DFT results

crystal & symmetry & system & theory & remark & result \\
\hline
rhombohedral BiAsSe2Te & R3m, No. 160 & - & PBE+D3(BJ) & - & hole mass (harmonic mean over directions) 0.161 m_e; shear modulus (Hill average) 27.08 GPa; Young's modulus (Hill average) 67.05 GPa; elastic constant C11 91.19 GPa; elastic constant C12 26.63 GPa \\
C15 HfNi2 & Fd-3m, No. 227 & - & GGA-PBE & - & lowest optical phonon at the zone centre (negative if imaginary) 84.77 cm⁻¹ \\
trigonal gold copper chloride (Au2CuCl3) & P-3m1, No. 164 & - & optB88-vdW & doubtful & density of states within about 0.2 eV of the Fermi level 0.211 states/eV per atom \\
alpha-quartz SiO2 & P3221, No. 154 & - & PBE+D3 & - & energy relative to the Ima2 structure -68.12 meV/atom \\
monoclinic Y4AsO4Cl & P2/m, No. 10 & -1% uniaxial strain along [010] & GGA-PBE & - & energy relative to the unstrained cell 0.768 meV/atom; uniaxial stress, positive in tension -1.375 GPa \\
Nb2V2CN3 & Cm & -2% uniaxial strain along [001] & PET-OMAD-S (machine-learned potential) & - & volume 10 Å³ per atom \\
tetragonal Cu15Al4 intermetallic & P4/mmm, No. 123 & -3% biaxial strain in the (001) plane & PET-MAD-S 1.6 (machine-learned potential) & - & energy relative to the unstrained cell 9.106 meV/atom; mean in-plane stress, positive in tension -4.123 GPa \\
tetragonal ordered Hf0.5Zr0.5O2 & P-4m2, No. 115 & +1.5% biaxial strain in the (100) plane & GGA-PBEsol & - & lowest optical phonon at the zone centre (negative if imaginary) -37.93 cm⁻¹; mean electronic relative permittivity 5.348; long-wavelength refractive index (mean over directions) 2.313 \\